## cubic CaO(100) deposited on orthorhombic Ca2SiO4(100)
r2SCAN+rVV10 with HSE06 band edges results
valence band offset ΔEv (positive if lower in Ca2SiO4): 0.998 eV
conduction band offset ΔEc (positive if lower in Ca2SiO4): 0.380 eV

## trigonal Se(10-10) deposited on orthorhombic BaI2(101)
r2SCAN+rVV10 with HSE06 band edges results
valence band offset ΔEv (positive if lower in BaI2): 0.446 eV
conduction band offset ΔEc (positive if lower in BaI2): -1.88 eV

## cubic Nb(110) grown on trigonal HfS2(0001)
r2SCAN+rVV10 results
d_min (film–substrate): 2.39 Å
interface dipole barrier: -0.490 eV

## Pb(111) on top of ZrO2(001) (tetragonal zirconia type)
r2SCAN+rVV10 with HSE06 band edges results
electron Schottky barrier: 0.941 eV

## monoclinic ZrO2(11-1) grown on cubic Li2Te(110)
r2SCAN+rVV10 results
work per unit area to separate the interface into two free surfaces: 0.608 J/m^2
d_min (film–substrate): 1.82 Å
interface dipole barrier: -0.194 eV

## F-43m CdS(110) on P4/nmm Bi2OS2(001)
r2SCAN+rVV10 results
work per unit area to separate the interface into two free surfaces: 0.507 J/m^2
d_min (film–substrate): 2.73 Å
interface dipole barrier: 0.714 eV

## monoclinic LiPuAs2 in P2_1/m
DFT (r2SCAN) results
remark: the magnetic order is undecided
net spin moment: 0.00 Bohr magnetons per atom

## Si0.6875Ge0.1875Sn0.125/Ge0.34375Si0.65625 interface on Si0.75Ge0.25(001)
HSE06 + spin-orbit coupling results
conduction band offset ΔEc (positive if lower in Si0.6875Ge0.1875Sn0.125): 0.0825 eV
valence band offset ΔEv (positive if lower in Ge0.34375Si0.65625): 0.284 eV
theoretical energy gap of Si0.6875Ge0.1875Sn0.125: 0.629 eV
theoretical energy gap of Ge0.34375Si0.65625: 0.996 eV